Simulation summary

Formula	Case	Theory	Remark	Electronic energy of reaction [eV]	Gibbs reaction energy at 200 °C, all gases at 1 bar each [eV]	Gibbs reaction energy at 300 °C, all gases at 1 bar each [eV]	Gibbs reaction energy at 400 °C, all gases at 1 bar each [eV]
reaction 82/5 CuAl(s) + Cu(dmap)2(g) → 29/15 Cu9Al4(s) + 2/3 Al2O3(s) + 4/3 Al4C3(s) + 2 AlN(s) + 6 CH4(g)	dmap: 1-dimethylamino-2-propoxide	RPBE//rev-vdW-DF2	this method missed its lab check, putting depositions too far uphill	-14.76	-18.30	-18.89	-19.49
reaction Zr(CH3O)(MeCp)2(CH3)(g) + 2 [Al(N(CH3)2)3]2(g) → ZrAl3(s) + Al(MeCp)(g) + 7/6 cyclo[C(CH2)CHCHCHCH](g) + 12 CH3NCH2(g) + CO(g) + 9 H2(g)	-	optB88-vdW//rev-vdW-DF2	this method missed its lab check, putting depositions too far uphill	28.03	9.65	6.46	3.25
reaction Ru(PhEt)(chd)(g) + 5/2 CH3OH(g) → Ru(s) + 7 C2H4(g) + 5/2 CO(g)	PhEt: ethylbenzene, chd: 1,3-cyclohexadiene	r²SCAN+rVV10//rev-vdW-DF2	this method missed its lab check, putting depositions too far uphill	6.12	0.68	-0.32	-1.31
deposition of solid Mo from gaseous Mo(C6H6)2 and N2H4 by Mo(C6H6)2 + 18 N2H4 → Mo + 12 HCN + 24 NH3, with all other species gaseous	-	rev-vdW-DF2	this method missed its lab check, putting depositions too far uphill	-9.81	-24.55	-27.23	-29.93